Task: estimate the HSE06 on r²SCAN geometries result for interstitial H (charge 0; as H on metal; nearest metals Zn at 1.8 Å, In at 2.7 Å, In at 3.0 Å, Zn at 3.4 Å and Zn at 3.5 Å) in amorphous InGaZnO4 of low density (5.24 g/cm³) (remark: not checked against measurements; a learned potential made the glass; this form is never the stable one in HSE06).
Answer: RMS field spread σB of the whole In, Ga and H EPR hyperfine pattern about its center of gravity 22.2 mT, second-moment width √M2 of the full In, Ga and H ESR hyperfine envelope omitting the nucleus with the largest share of M2 8.5 mT and unpaired-spin participation ratio relative to the cell size (about 170 atoms) 0.024